First-principles data

Cu4Ni3Co [Cmm2, No. 35]; r2SCAN; unit cell dimension a 4.987 angstrom; b 7.072 angstrom; lattice parameter c 4.994 angstrom; crystallographic density D_x 9.225 g/cc; mean nearest-neighbour distance 2.461 angstrom
TiHf5C2N4 [C2/m, No. 12], +1% biaxial strain parallel to (001); r2SCAN; unit cell dimension a 16.68 angstrom; b 3.221 angstrom; lattice parameter c 5.526 angstrom; crystallographic density D_x 12.10 g/cc; mean nearest-neighbour distance 2.241 angstrom; smallest first-neighbour distance of carbon 2.220 angstrom
InCu4Ca [F-43m, No. 216], under 2 GPa pressure; r2SCAN; unit cell dimension a 7.149 angstrom; crystallographic density D_x 7.436 g/cc; mean nearest-neighbour distance 2.663 angstrom; smallest first-neighbour distance of indium 2.962 angstrom; distance from indium to the furthest atom in its first coordination sphere 3.096 angstrom; volume change -1.953 %
MgFe2MnN [P4/mmm, No. 123], +2% biaxial strain parallel to (001); PBEsol; unit cell dimension a 3.858 angstrom; lattice parameter c 3.699 angstrom; crystallographic density D_x 6.182 g/cc; mean nearest-neighbour distance 2.046 angstrom; smallest first-neighbour distance of magnesium 2.672 angstrom; distance from magnesium to the furthest atom in its first coordination sphere 2.728 angstrom
SnFe7 [I4/mmm, No. 139], uniaxially strained by -2% along [001]; PBEsol; unit cell dimension a 4.055 angstrom; lattice parameter c 11.66 angstrom; crystallographic density D_x 8.827 g/cc; mean nearest-neighbour distance 2.462 angstrom; smallest first-neighbour distance of tin 2.571 angstrom; distance from tin to the furthest atom in its first coordination sphere 2.914 angstrom
lanthanum chromate(V) (LaCrO4) [I41/a, No. 88], FM; r2SCAN; unit cell dimension a 5.187 angstrom; lattice parameter c 11.96 angstrom; crystallographic density D_x 5.261 g/cc; mean nearest-neighbour distance 1.847 angstrom
Mo5Ge3 [I4/mcm, No. 140], uniaxially strained by -0.75% along [001]; r2SCAN; unit cell dimension a 9.865 angstrom; lattice parameter c 4.921 angstrom; crystallographic density D_x 9.675 g/cc; mean nearest-neighbour distance 2.552 angstrom; smallest first-neighbour distance of germanium 2.461 angstrom; distance from germanium to the furthest atom in its first coordination sphere 2.804 angstrom [experimental value: unstrained Mo5Ge3 (W5Si3 type, I4/mcm): a = 9.837, c = 4.973 Å]
PtBaK2O4 [I-4m2, No. 119], +1% biaxial strain parallel to (001); r2SCAN; unit cell dimension a 6.363 angstrom; lattice parameter c 6.950 angstrom; crystallographic density D_x 5.601 g/cc; mean nearest-neighbour distance 2.245 angstrom; smallest first-neighbour distance of potassium 2.565 angstrom; distance from potassium to the furthest atom in its first coordination sphere 2.860 angstrom